DFT results

Q: What does r²SCAN give for a Ga atom (bonded to 4 O; 3.80 Å from the defect) at interstitial H (charge -1; as a hydroxyl; nearest metals Zn at 2.2 Å, Zn at 2.5 Å, Ga at 2.7 Å, Ga at 2.8 Å and Ga at 3.0 Å) in amorphous ternary oxide containing gallium and zinc in a mole ratio of 1 to 1 (remark: not checked against measurements; a learned potential made the glass; metals trap two of the electrons; without the cell's charged background, about 0.2 eV higher per unit of positive charge; with the core hole its sign may differ)?
A: The ΔE_B(Ga 1s, initial state) with respect to the pristine-film Ga average is 0.10 eV and the initial-state Ga 1s core-level shift (CLS) from the same atom's binding energy in the pristine structure is -0.09 eV.

Task: estimate the r²SCAN result for a Ga atom (bonded to 4 O; 2.88 Å from the defect) at an O vacancy holding one H (charge +1; as H on metal; the missing O was bonded to 2 Ga and 1 Zn; nearest metals Ga at 1.7 Å, Zn at 3.0 Å, Ga at 3.0 Å, Ga at 3.2 Å and Ga at 3.5 Å) in amorphous Ga-Zn oxide (Ga:Zn = 2:1) (remark: not checked against measurements; a learned potential made the glass; includes a lasting rearrangement of the glass; without the cell's charged background, about 0.2 eV higher per unit of positive charge; with the core hole its sign may differ).
Answer: ΔE_B(Ga 1s, initial state) with respect to the pristine-film Ga average 0.04 eV and initial-state Ga 1s core-level shift (CLS) from the same atom's binding energy in the pristine structure 0.44 eV